DFT results

When tetragonal Th3SiAs2 (P4/nmm) is calculated with DFT (r2SCAN), the lowest Drude plasma frequency in any crystal direction is 3.02 eV, the largest principal plasma frequency is 4.07 eV, the root-mean-square band velocity at EF is 5.69 10⁵ m/s, the ρλ is 20.8 10⁻¹⁶ Ω m², the product of bulk resistivity and mean free path along the most favourable axis is 17.6 10⁻¹⁶ Ω m² and the ρλ along the worst axis is 32.7 10⁻¹⁶ Ω m².
We ran DFT (r2SCAN) on cubic Ca7Ge (Fm-3m) and found that its volume is 36.7 Å³ per atom.
We ran DFT (PBE) on cubic CaMn7O12 and found that its theoretical density is 5.09 g/cc, its signed distance to the hull of all other phases (positive above) is 18 meV/atom, its E_coh per atom is 5.14 eV/atom and its DOS(EF) is 0.29 per eV per atom.
When hexagonal ZrIrSi (P-62m) is calculated with DFT (r2SCAN), the magnetic moment per atom is 0.00 μB/atom.